Computed values

ZrCl2 (space group P63/mmc) was studied in r2SCAN+D4, where its density-of-states mass of the electrons equals 2.74 mₑ, its electrons' least distance to the next band, among the states near their edge equals 0.21 eV, its electron mass in the lightest direction equals 0.81 mₑ, its electron mass in the heaviest direction equals 0.97 mₑ, its electrons' distance to the next band at their edge equals 0.44 eV and its density-of-states mass of the holes equals 1.97 mₑ.